Calculated properties

r2SCAN-D4/SMD//B3LYP-D4 predicts that the aqueous oxidation of the Si-H bond of Si(SiH3)2F-H (a cluster model of silicon) by H2O2 (3 further explicit waters, etchant at 1 mol/L, multistep oxidation) (remark: this method missed its lab check; the change with temperature is unreliable) has a log10 of the Eyring rate per bond in s⁻¹ (80 °C, 1 mol/L of etchant) of 2.2.
ωB97M-V/C-PCM//B3LYP-D4 gives the aqueous cleavage of the Al-N bond of [Al(OH)3-NH2]⁻ (a cluster model of AlN in an alkali) by F⁻ (3 additional explicit H₂O, etchant at 1 mol L⁻¹, path starting with binding of the new group at the metal center) (remark: this method missed its lab check; the change with temperature is unreliable; continuum solvation is poor at so high a charge; the metal has fewer neighbors than in many solids, so may react far more easily than its film; the metal may hold too few waters; ωB97M-V's barriers on metals are below measured ones) a log10 of the Eyring rate per bond in s⁻¹ (80 °C, 1 mol/L of etchant) of 3.9.
PBE0-D3(BJ)/SMD//B3LYP-D4 predicts that the aqueous cleavage of the B-O bond of B(OH)2-OB(OH)2 (a cluster model of B2O3) by HF with H3O⁺ (3 further explicit waters, etchant at 1 mol/L, its parts already together, associative path) (remark: this method missed its lab check; the change with temperature is unreliable) has a log10 of the Eyring rate per bond in s⁻¹ (80 °C, 1 mol/L of preassociated etchant) of 3.5.
PBE0-D3(BJ)/SMD//B3LYP-D4 predicts that the aqueous cleavage of the Hf-O bond of Hf(OH)3-OAl(OH)2(H2O) (a cluster model of doped or mixed HfO2) by H3PO4 (3 additional explicit H₂O, etchant at 1 mol L⁻¹, path starting with binding of the new group at the metal center) (remark: this method missed its lab check; the change with temperature is unreliable; the metal has fewer neighbors than in many solids, so may react far more easily than its film; the metal may hold too few waters; ωB97M-V's barriers on metals are below measured ones; forms with a further bridge, which can be much lower, were left out) has a log10 of the Eyring rate per bond in s⁻¹ (80 °C, 1 mol/L of etchant) of 5.0 and a log10 of the Eyring rate per bond in s⁻¹ (160 °C, 1 mol/L of etchant) of 6.4.
LC-ωPBE-D3(BJ)/SMD//B3LYP-D4 gives the oxidation of the Si–H bond in SiHF₂-H by HO₂⁻ in water (extra explicit H2O: 3, etchant: 1 mol/L, reaction type: multistep oxidation) (remark: this method missed its lab check; the change with temperature is unreliable) a log10 of the Eyring rate per bond in s⁻¹ (80 °C, 1 mol/L of etchant) of -2.7.
ωB97M-V/C-PCM//B3LYP-D4 gives the Si–N bond-breaking reaction of Si(NH₂)₃-NHSiH₃ (a cluster representing silicon nitride) with F⁻ and NH₄⁺ in water (3 more waters included explicitly, 1 mol dm⁻³ etchant with its components already associated, proceeds associatively) (remark: this method missed its lab check; the change with temperature is unreliable; probably overstates the barrier, as another protonated group would leave first; ωB97M-V's Si-N barriers are far below those from measured etch rates) a log10 of the Eyring rate per bond in s⁻¹ (80 °C, 1 mol/L of preassociated etchant) of 2.1.
r2SCAN-D4/SMD//B3LYP-D4 gives the attack of two HF molecules in water that cleaves the In–O bond of In(OH)₂(H₂O)-OIn(OH)₂(H₂O) (a molecular model of In₂O₃) (reactants plus 3 explicit H2O, preformed etchant complex conc. 1 M, incoming group attaches to the metal first) (remark: this method missed its lab check; the change with temperature is unreliable; the metal has fewer neighbors than in many solids, so may react far more easily than its film; the metal may hold too few waters; ωB97M-V's barriers on metals are below measured ones; forms with a further bridge, which can be much lower, were left out) a log10 of the Eyring rate per bond in s⁻¹ (80 °C, 1 mol/L of preassociated etchant) of 7.3.
DLPNO-CCSD(T)/CBS//B3LYP-D4 plus ωB97M-V/SMD solvation predicts that OH⁻-mediated Al–N bond breaking in aqueous [Al(OH)₃–NH₂]⁻ (cluster model for AlN under alkaline conditions) (hydrolysis reaction, 3 additional explicit waters, etchant concentration 1 mol/L) (remark: this method missed its lab check; the change with temperature is unreliable; continuum solvation is poor at so high a charge; the metal has fewer neighbors than in many solids, so may react far more easily than its film; the metal may hold too few waters; ωB97M-V's barriers on metals are below measured ones) has a log10 of the Eyring rate per bond in s⁻¹ (80 °C, 1 mol/L of etchant) of 11.2.